Simulation summary

Compound	Space group	Method	Result
V₃ZnN	Cmcm	r2SCAN	mean Bader charge (V) 0.91 e; mean Bader charge (Zn) -0.94 e; mean Bader charge (N) -1.79 e
Zr₂CSb	R3̄m	r2SCAN	mean Bader charge (Zr) 1.65 e; mean Bader charge (C) -2.23 e; mean Bader charge (Sb) -1.08 e
MgSn3Te4	P4/mmm	r²SCAN+rVV10	mean Bader charge (Mg) 1.62 e; mean Bader charge (Sn) 0.69 e; mean Bader charge (Te) -0.93 e
La₂MgPd₃Ga₄	P4̄m2	r2SCAN	mean Bader charge (La) 1.55 e; mean Bader charge (Mg) 1.48 e; mean Bader charge (Pd) -1.14 e; mean Bader charge (Ga) -0.29 e
Hf₂FeGa	P4/mmm	r2SCAN	mean Bader charge (Hf) 1.17 e; mean Bader charge (Fe) -1.16 e; mean Bader charge (Ga) -1.19 e
YHfCu₆	Pmm2	r2SCAN	mean Bader charge (Y) 1.68 e; mean Bader charge (Hf) 1.56 e; mean Bader charge (Cu) -0.54 e
KAgFeCl₅	C2/c	r²SCAN+U+rVV10	mean Bader charge (K) 0.88 e; mean Bader charge (Ag) 0.62 e; mean Bader charge (Fe) 1.59 e; mean Bader charge (Cl) -0.62 e
MgHgZnF₆	P3̄1c	r2SCAN	mean Bader charge (Mg) 1.79 e; mean Bader charge (Hg) 1.40 e; mean Bader charge (Zn) 1.52 e; mean Bader charge (F) -0.78 e
Na₄Ni(P₂O₇)F₂	Imma	r²SCAN+U	mean Bader charge (Na) 0.90 e; mean Bader charge (Ni) 1.43 e; mean Bader charge (P) 3.85 e; mean Bader charge (O) -1.58 e; mean Bader charge (F) -0.85 e
LaIrPtAl₂	P4/nmm	r2SCAN	mean Bader charge (La) 1.63 e; mean Bader charge (Ir) -2.18 e; mean Bader charge (Pt) -3.17 e; mean Bader charge (Al) 1.86 e
Y₂IrAu₃Al₄	P4̄m2	r2SCAN	mean Bader charge (Y) 1.79 e; mean Bader charge (Ir) -2.32 e; mean Bader charge (Au) -2.77 e; mean Bader charge (Al) 1.76 e
Sr₅O(PO₄)₃	P6₃/m	r2SCAN	mean Bader charge (Sr) 1.68 e; mean Bader charge (P) 3.86 e; mean Bader charge (O) -1.54 e
Sr2MgP2	Cmc21	r²SCAN+rVV10	mean Bader charge (Sr) 1.41 e; mean Bader charge (Mg) 1.57 e; mean Bader charge (P) -2.20 e
RbScCr₂O₈	P3̄m1	r2SCAN	mean Bader charge (Rb) 0.91 e; mean Bader charge (Sc) 2.19 e; mean Bader charge (Cr) 2.22 e; mean Bader charge (O) -0.94 e
SbAs	R3m	r²SCAN+rVV10	mean Bader charge (Sb) 0.44 e; mean Bader charge (As) -0.44 e
La₅Fe₂Al₃	Cmcm	r2SCAN	mean Bader charge (La) 0.91 e; mean Bader charge (Fe) -1.41 e; mean Bader charge (Al) -0.57 e
YPdF₇	P2₁/c	r2SCAN	mean Bader charge (Y) 2.45 e; mean Bader charge (Pd) 1.97 e; mean Bader charge (F) -0.63 e
Hf2VFe3	R-3m	r2SCAN	mean Bader charge (Hf) 1.24 e; mean Bader charge (V) 0.29 e; mean Bader charge (Fe) -0.92 e
NaCl-type YbAs	-	r2SCAN	mean Bader charge (Yb) 1.60 e; mean Bader charge (As) -1.60 e
SrTaF₆	R3̄m	r2SCAN	mean Bader charge (Sr) 1.77 e; mean Bader charge (Ta) 2.83 e; mean Bader charge (F) -0.77 e
V2WP3	Pmc21	r2SCAN	mean Bader charge (V) 1.10 e; mean Bader charge (W) 0.91 e; mean Bader charge (P) -1.03 e
BaV(PO₄)₂	P1̄	r²SCAN+U	mean Bader charge (Ba) 1.71 e; mean Bader charge (V) 2.34 e; mean Bader charge (P) 3.88 e; mean Bader charge (O) -1.48 e
C₁₅H₁₈N₂O₄S	P1̄	r²SCAN+rVV10	mean Bader charge (C) 0.20 e; mean Bader charge (H) 0.10 e; mean Bader charge (O) -1.31 e; mean Bader charge (N) -1.35 e; mean Bader charge (S) 3.17 e
Rb₂Pd₄U₆Se₁₇	P4/mnc	r²SCAN+rVV10	mean Bader charge (Rb) 0.82 e; mean Bader charge (Pd) 0.07 e; mean Bader charge (U) 1.96 e; mean Bader charge (Se) -0.81 e
β-KSiH₃	-	r2SCAN	mean Bader charge (K) 0.83 e; mean Bader charge (Si) 1.37 e; mean Bader charge (H) -0.73 e
TiCo₂Pd	P4/mmm	r2SCAN	mean Bader charge (Ti) 1.45 e; mean Bader charge (Co) -0.24 e; mean Bader charge (Pd) -0.97 e
Li₄ZnSeO₆	C2	r2SCAN	mean Bader charge (Li) 0.90 e; mean Bader charge (Zn) 1.34 e; mean Bader charge (Se) 2.85 e; mean Bader charge (O) -1.30 e
Fr2LiTaSe4	Fddd	r²SCAN+rVV10	mean Bader charge (Fr) 0.83 e; mean Bader charge (Li) 0.87 e; mean Bader charge (Ta) 1.81 e; mean Bader charge (Se) -1.08 e
La2RhSn4	Amm2	r2SCAN	mean Bader charge (La) 1.46 e; mean Bader charge (Rh) -1.11 e; mean Bader charge (Sn) -0.45 e
Fr2LiLuCl6	Fm-3m	r²SCAN+rVV10	mean Bader charge (Fr) 0.88 e; mean Bader charge (Li) 0.92 e; mean Bader charge (Lu) 2.13 e; mean Bader charge (Cl) -0.80 e
NbPdPtAl	P4mm	r2SCAN	mean Bader charge (Nb) 1.01 e; mean Bader charge (Pd) -1.40 e; mean Bader charge (Pt) -1.68 e; mean Bader charge (Al) 2.08 e
TaNiIrZn	F-43m	r2SCAN	mean Bader charge (Ta) 1.48 e; mean Bader charge (Ni) -0.25 e; mean Bader charge (Ir) -1.57 e; mean Bader charge (Zn) 0.34 e